We ran ωB97M-V on a saddle from the learned potential OrbMol-v2 on the gas-phase oxidative addition of N₂H₄ to MoI₄ to form Mo(NH₂)₂I₄ (remark: not checked against measurements; DFT didn't confirm this saddle) and found that its TS electronic energy relative to the isolated reactants (singlet surface, step 2 of 2) is 89.8 kJ mol⁻¹.
We ran r²SCAN+rVV10 on r²SCAN geometries on one impact of a neutral 35 eV Ar atom on (2×1)-reconstructed Si₀.₅Ge₀.₅(100) surface with every dimer atom capped by a single Cl (incident along the normal, aimed at a point 0.1 Å from the middle of the widest gap between the top atoms, on a line that passes 1.85 Å from Ge 1.2 Å below the top and 0.23 Å from Ge 2.5 Å below the top, slab at 0 K, at the moment of the greatest force on the projectile) (remark: not checked against measurements; one trajectory, not a mean) and found that its potential energy relative to the slab at rest and the projectile at infinity is 24.02 eV.
We ran rev-vdW-DF2 on r²SCAN+rVV10 geometries on one triplet O2 molecule in GeO₂ in the amorphous state (at one cell's bottleneck, in a ring of 7 Ge and 7 O atoms, centred 2.33 Å from the nearest atom of the undisturbed glass, closest contact O to O 2.65 Å) (remark: not checked against measurements; a learned potential made the glass; the search can miss sites where the gas takes an electron or reacts) and found that its activation energy for permeation, from the gas phase to the top of the easiest path through the glass is 0.37 eV and its E_a for diffusion (highest transition state on the easiest route through the glass vs. the most stable site) is 0.59 eV.
We ran PBEsol on rescaled r²SCAN geometries on the Cu–Cu solute pair (both atoms on Ru lattice sites) in Ru (space group P6₃/mmc, no. 194) (96-site supercell, 3.78 Å apart, on lattice sites 3.79 Å apart, sharing 4 host neighbours) (remark: the same calculation in r2SCAN missed its lab check on indium's pairs in Cu and Ag) and found that its binding energy of the complex (positive if association is favoured) is 0.014 eV.
We ran DFT-PBEsol on the band of the Si-O stretch of O bonded to In and Si (one mode per cell) at the reacting site before the step In-O-H* + HfCl4 → In-O-HfCl3* + HCl (earlier: InMe3 binds at O-H and loses Me as CH4, then H2O replaces the grafted group's Me with OH, releasing CH4 (twice)) on alpha-cristobalite SiO₂ (101) surface carrying 4.9 × 10¹⁴ single silanols/cm² (1.6 nm² cell) (remark: not checked against measurements) and found that its surface-normal component of the infrared intensity per cell is 140 km/mol.
We ran r²SCAN+rVV10 on a short-circuited Ir(111)/Hf₀.₅Zr₀.₅O₂(111)/Ir(111) capacitor with the film in the ferroelectric Pca2_1 phase (6 cation planes thick, ordered alloy, fcc Ir strained to fit the film, abrupt single-domain model, polarization counted from cubic fluorite, with 1/2 O removed and 1/2 F added for each outermost cation at its top interface, at the bottom electrode) (remark: this method missed its lab check; includes any change in the interface's bonding) and found that its n-type SBH difference between polarization states (away from minus toward the electrode) is -0.18 eV and its effective screening length is -0.022 Å.
When antipolar orthorhombic (Pbca) HfO2 with Ca on 6.25% of the cation sites and compensating vacancies on 3.12% of the O sites (clamped to the polar phase's (001) plane at +2% biaxial strain, in its own lowest orientation, one quasi-random Hf30Ca2O62 cell) is calculated with DFT (LDA) (remark: not checked against measurements), the smallest of the three pseudocubic lattice parameters is 4.884 Å, the length of the middle pseudocubic axis is 5.080 Å and the longest pseudocubic lattice parameter is 5.294 Å.
We ran PBE0-D3(BJ)/SMD//B3LYP-D4 with no outer waters on the aqueous conversion of [Ti(HPO4)2(OH)2(H2O)]²⁻ (distorted octahedral, singlet, ligand bound by 3 phosphoryl O, protonated at phosphoryl O ×2) to [Ti(HPO4)2(OH)2]²⁻ (octahedral, singlet, ligand bound by 4 phosphoryl O, protonated at phosphoryl O ×2) (balanced by liquid water; ligand, in any protonation state: phosphate) (remark: not checked against measurements) and found that its change in standard Gibbs free energy at 25 °C is -7.3 kJ mol⁻¹.